First-principles data

Q: What does EAM (force field) give for PtAgCu2 (space group C2/m)?
A: The shear modulus (Hill average) is 41.53 GPa, the Young's modulus (Hill average) is 112.4 GPa, the Poisson's ratio (Hill average) is 0.353, the longitudinal speed of sound in a polycrystal is 3.744 km/s, the transverse speed of sound in a polycrystal is 1.782 km/s and the elastic Debye temperature is 249.7 K.

Q: What does EAM (force field) give for the Co-Ni-Cu compound CoNi2Cu2 (space group R3m)?
A: The elastic constant C44 is 61.99 GPa, the Poisson's ratio (Hill average) is 0.292, the longitudinal speed of sound in a polycrystal is 5.246 km/s, the transverse speed of sound in a polycrystal is 2.842 km/s and the elastic Debye temperature is 421.0 K.

Task: estimate the GGA-PBEsol result for Mo (space group P63/mmc).
Answer: density 10.20 g/cm³, mean distance to the nearest neighbour 2.732 Å, lattice constant a 2.732 Å, lattice constant c 4.836 Å and mean distance from the Mo site to its 12 nearest neighbours 2.809 Å
When Mo (Im-3m) is measured, the density is 10.24 g/cm³.

Task: estimate the PET-OMat-S (machine-learned potential) result for the magnesium tungsten boride Mg2WB6 (space group P6/mmm) (biaxially strained by +2% in the (0001) plane, cell otherwise fixed).
Answer: energy relative to the unstrained cell 13.55 meV/atom and mean in-plane stress, positive in tension 10.85 GPa

Q: What does GGA-PBEsol give for the barium strontium titanium oxide BaSrTi2O6 (space group Pm) (+0.75% axial strain in the [010] direction) (remark: doubtful: the cells may differ in a second way, such as a distortion that only some of them made, so their differences needn't come from the stated change)?
A: The lattice constant a is 3.958 Å, the lattice constant c is 3.930 Å, the mean distance to the nearest neighbour is 2.084 Å, the shortest distance from Ti to its first shell of neighbours is 1.880 Å, the longest distance from Ti to its first shell of neighbours is 2.078 Å and the mean transverse strain is -0.303 %.

Q: What does DFT-LDA give for the gallium indium arsenide Ga5InAs6 (space group P3m1)?
A: The volume is 23.4 Å³ per atom.

Task: estimate the GGA-PBEsol result for the Co-Fe compound CoFe (space group Cmmm) (under biaxial strain of -2% in the (001) plane).
Answer: longest distance from Co to its first shell of neighbours 2.427 Å and strain normal to the (001) plane 1.422 %

Task: estimate the GGA-PBEsol result for HgZnSSe (space group R3m) (-3.6% uniaxial strain along [0001], other dimensions held).
Answer: theoretical band gap 0.00 eV

Q: What does r2SCAN meta-GGA give for the hafnium niobium oxide Hf3Nb2O10 (space group I4/mmm) (under biaxial strain of +2.4% in the (001) plane)?
A: The mean in-plane stress, positive in tension is 14.34 GPa.

Q: What does SevenNet-0 (machine-learned potential) give for the lithium tin fluoride Li2SnF6 (space group P-31m) (uniaxial ε_[11-20] = +1%, ε⊥ = 0)?
A: The energy relative to the unstrained cell is 0.325 meV/atom and the uniaxial stress, positive in tension is 0.904 GPa.

Task: estimate the PBE+D3(BJ) result for TiMoSe2Te2 (space group P-6m2) (on the lattice of WMoSe2Te2).
Answer: mean distance to the nearest neighbour 2.642 Å and mean distance from the Ti site to its 6 nearest neighbours 2.734 Å

Task: estimate the GGA-PBEsol result for the strontium zirconium ruthenium oxide Sr2ZrRuO6 (space group C2/m).
Answer: volume 12.8 Å³ per atom